According to r2SCAN with HSE06 band edges, a native oxygen interstitial in CuNb3O8 [P2_1/c, #14] (remark: further charges may be stable) has an unpaired-spin count for q = -1 of 1 and an unpaired-spin count for q = -2 of 0.00.

At the r2SCAN with HSE06 band edges level, a fluorine substitutional on sulfur in Ag2BeGeS4 [I-4, #82] shows an unpaired-spin count for q = +1 of 0.00, an unpaired-spin count for q = 0 of 1 and an unpaired-spin count for q = -1 of 0.00.

According to r2SCAN with HSE06 band edges, a sulfur antisite on the boron site in CuBSeS [Cc, #9] (remark: further charges may be stable) has an unpaired-spin count for q = 0 of 1, an unpaired-spin count for q = -1 of 0.00, an unpaired-spin count for q = -2 of 1 and an unpaired-spin count for q = -3 of 0.00.

According to r2SCAN+rVV10 with HSE06 band edges, a germanium substitutional on phosphorus in BaP3 [C2/m, #12] (Wyckoff site 4i, x = 0.41, y = 0, z = 0.02) has an unpaired-spin count for q = +1 of 0.00, an unpaired-spin count for q = 0 of 1 and an unpaired-spin count for q = -1 of 0.00.

According to r2SCAN with HSE06 band edges, a nitrogen substitutional on oxygen in MgSe2O5 [Pbcn, #60] (4c site (0, 0.43, 0.25)) has an unpaired-spin count for q = +1 of 0.00, an unpaired-spin count for q = 0 of 1 and an unpaired-spin count for q = -1 of 0.00.

According to r2SCAN with HSE06 band edges, a tantalum antisite on the germanium site in GeTa2O6 [Cc, #9] has an unpaired-spin count for q = +3 of 0.00, an unpaired-spin count for q = +2 of 1, an unpaired-spin count for q = 0 of 1 and an unpaired-spin count for q = -1 of 0.00.

According to r2SCAN with HSE06 band edges, a tin antisite on the copper site in Cu2HgSnS4 [I-42m, #121] (remark: further charges may be stable) has an unpaired-spin count for q = +3 of 0.00, an unpaired-spin count for q = +2 of 1 and an unpaired-spin count for q = +1 of 0.00.

At the r2SCAN with HSE06 band edges level, a lithium substitutional on gallium in ZnInGaO4 [R3m, #160] shows an unpaired-spin count for q = +2 of 0.00, an unpaired-spin count for q = 0 of 0.00, an unpaired-spin count for q = -1 of 1 and an unpaired-spin count for q = -2 of 0.00.

At the r2SCAN with HSE06 band edges level, a nitrogen substitutional on selenium in Al2Se3 [Cc, #9] (Wyckoff position 4a (0.36, 0.41, 0.12)) (remark: further charges may be stable) shows an unpaired-spin count for q = 0 of 1 and an unpaired-spin count for q = -1 of 0.00.

At the r2SCAN with HSE06 band edges level, an aluminum antisite on the silicon site in Al4SiO8 [C2/m, #12] (remark: further charges may be stable) shows an unpaired-spin count for q = 0 of 1 and an unpaired-spin count for q = -1 of 0.00.

At the r2SCAN with HSE06 band edges level, a bismuth-site vacancy in CaBi2Ta2O9 [Cmc2_1, #36] (remark: further charges may be stable) shows an unpaired-spin count for q = +3 of 0.00, an unpaired-spin count for q = +2 of 1, an unpaired-spin count for q = +1 of 2 and an unpaired-spin count for q = -3 of 0.00.

According to r2SCAN+rVV10 with HSE06 band edges, Rb on Y's site in RbYS2 [R-3m] (remark: further charges may be stable) has an unpaired-spin count for q = -1 of 1 and an unpaired-spin count for q = -2 of 0.00.

At the r2SCAN+rVV10 with HSE06 band edges level, a potassium-site vacancy in KCuS [Pnma, #62] (remark: further charges may be stable) shows an unpaired-spin count for q = 0 of 1 and an unpaired-spin count for q = -1 of 0.00.

According to r2SCAN with HSE06 band edges, a lithium interstitial defect in BaCO3 [Pmmn, #59] (remark: further charges may be stable) has an unpaired-spin count for q = +1 of 0.00 and an unpaired-spin count for q = 0 of 1.

According to r2SCAN with HSE06 band edges, Li on Zn's site in stannite CuZn2InS4 [I-42m] (remark: further charges may be stable) has an unpaired-spin count for q = 0 of 1 and an unpaired-spin count for q = -1 of 0.00.

At the r2SCAN+rVV10 with HSE06 band edges level, Rb vacancy in Rb2SrThS4 [P2/m] (site 1a at 0 0 0) (remark: further charges may be stable) shows an unpaired-spin count for q = 0 of 1 and an unpaired-spin count for q = -1 of 0.00.

At the r2SCAN with HSE06 band edges level, a silicon substitutional on titanium in baddeleyite-type TiO2 [P2_1/c, #14] shows an unpaired-spin count for q = +1 of 1 and an unpaired-spin count for q = 0 of 0.00.

At the r2SCAN with HSE06 band edges level, a native palladium interstitial in PdTiO4 [I4_1md, #109] (remark: further charges may be stable) shows an unpaired-spin count for q = +4 of 0.00 and an unpaired-spin count for q = +3 of 1.

According to r2SCAN with HSE06 band edges, a phosphorus-site vacancy in ZnSnAsP [I2_12_12_1, #24] (remark: further charges may be stable) has an unpaired-spin count for q = 0 of 1 and an unpaired-spin count for q = -1 of 0.00.

According to r2SCAN with HSE06 band edges, N on O's site in TiSnO4 [Cm] (site 2a at 0.79 0 0.45) has an unpaired-spin count for q = +3 of 0.00, an unpaired-spin count for q = +1 of 0.00, an unpaired-spin count for q = 0 of 1 and an unpaired-spin count for q = -1 of 0.00.

According to r2SCAN+rVV10 with HSE06 band edges, Be on B's site in K3BAs2 [C2/c] (remark: further charges may be stable) has an unpaired-spin count for q = 0 of 1 and an unpaired-spin count for q = -1 of 0.00.

At the r2SCAN+rVV10 with HSE06 band edges level, a native calcium interstitial in Ca5Bi3F [I4/mcm, #140] (remark: further charges may be stable) shows an unpaired-spin count for q = +1 of 1.

At the r2SCAN with HSE06 band edges level, a cobalt substitutional on aluminum in Ag2Al2Se3S [C2, #5] (remark: further charges may be stable) shows an unpaired-spin count for q = 0 of 4 and an unpaired-spin count for q = -1 of 3.

At the r2SCAN with HSE06 band edges level, a calcium-site vacancy in CaAg2O4 [I4_1/a, #88] shows an unpaired-spin count for q = +2 of 2, an unpaired-spin count for q = +1 of 1, an unpaired-spin count for q = 0 of 0.00, an unpaired-spin count for q = -1 of 1 and an unpaired-spin count for q = -2 of 0.00.